According to LAK ΔSCF on r2SCAN geometries, a Ga atom (neighbours O at 1.84, 1.84 and 1.94 Å; H at 1.54 Å; nearest metal Ga at 3.04 Å; 1.54 Å from the defect) at an O vacancy holding two H (charge 0; as two H on metals; the missing O was bonded to 2 In and 1 Ga; nearest metals In at 2.0 Å, Ga at 2.0 Å, In at 2.9 Å, Ga at 3.6 Å and Ga at 3.9 Å) in amorphous InGaZnO4 (remark: not checked against measurements; a learned potential made the glass; includes a lasting rearrangement of the glass) has a core-electron binding energy shift ΔCEBE of Ga 2p from the Ga mean in the defect-free film of -0.31 eV.